Simulation summary

amorphous InGaZnO4 with a low mass density of 5.53 g cm⁻³, O atom (neighbours Ga at 1.80 Å (which has 4 O), Zn at 1.99 Å (4 O), In at 2.17 Å (5 O)), pristine structure from quench run 4, 1 eV line broadening, absolute energy scale set by the measured peak of ZnO / LAK with a full core hole on r2SCAN geometries (remark: such values missed their lab check; a learned potential made the glass) / O K-edge XANES onset energy at σ = 0.25 Mb 531.64 eV / normalized first moment of the O K-edge XAS spectrum over 528–548 eV 538.58 eV / energy of the 1st of 3 peaks in the oxygen K-edge X-ray absorption spectrum 534.0 eV / energy of the 2nd of 3 maxima in the oxygen K-edge X-ray absorption spectrum 536.1 eV / energy of the 3rd of 3 absorption maxima at the oxygen K edge 538.3 eV